First-principles data

| compound | system | theory | remark | Arrhenius Ea for molecular desorption at 250 °C [eV] | log10 of the rate coefficient for molecular desorption in s⁻¹ at 150 °C | log10 of the rate coefficient for molecular desorption in s⁻¹ at 250 °C | log10 of the rate coefficient for molecular desorption in s⁻¹ at 350 °C |
|---|---|---|---|---|---|---|---|
| amorphous SiO2 with 4.1 OH per nm² | tetraisopropoxohafnium adsorbed on a full inhibitor layer of acetic acid (bound by AcOH + OH* → C2H3O2* + H2O; 3.4 per nm²), less one molecule per cell,, 1.45 nm² cell | transition-state theory on optB88-vdW//r2SCAN+rVV10 | not checked against measurements; one patch of a glass that a learned potential made; the slab has a lower form; with estimated vibrations | 1.96 | -1.7 | 2.8 | 5.8 |